Computed values

| Formula | Symmetry | System | Theory | Remark | Result |
|---|---|---|---|---|---|
| AgFr₂SbCl₆ | Fm-3m, cubic | V_Cl⁰ center, 30-site supercell | HSE06 hybrid DFT | - | calculated largest energy gap near the Fermi level 1.192 eV; calculated occupied-unoccupied gap 1.192 eV; net μ_spin per cell 1 μ_B; largest local magnetic moment (spin contribution) 0.393 μ_B |
| intermetallic MgLa₃Al | Cmcm, orthorhombic | - | DFT (PBEsol) | - | N(E) within ~0.2 eV of EF 0.981 states/eV per atom; Hill shear modulus 19.59 GPa; isotropic Young's modulus in the Voigt–Reuss–Hill (VRH) scheme 50.07 GPa; Poisson's ratio (Hill) 0.278; longitudinal wave velocity of the polycrystalline aggregate 3.445 km s⁻¹; transverse sound velocity vt of the polycrystalline aggregate 1.911 km s⁻¹ |
| intermetallic AuAg₅Zn₆ | Cmmm, orthorhombic | - | r2SCAN meta-GGA | - | enthalpy of formation -0.07 eV per atom |
| intermetallic La₆RuIr₂Rh | R3, rhombohedral | Zr_La center (site 2 of 2), on 1 of 18 sublattice sites | DFT (PBEsol) | - | substitution energy 0.39 eV |
| AlB2-type YB2 | P6/mmm | Bi substituting for Y, 1 in 8 | DFT (PBEsol) | - | substitution energy 3.70 eV |
| intermetallic CoNi₂ | C2/c, monoclinic | (100) facet, film thickness 8.0 Å | DFT (PBEsol) | - | surface energy γ 2.42 J/m² |
| SrAu3Ag2 | P6/mmm | neutral Au vacancy, 36-atom cell | SOGGA | - | N(E) within ~0.4 eV of EF 0.360 states/eV per atom |
| SrCa2V2O8 | C2/m | - | mBJ | doubtful | effective mass of electrons 2.96 mₑ |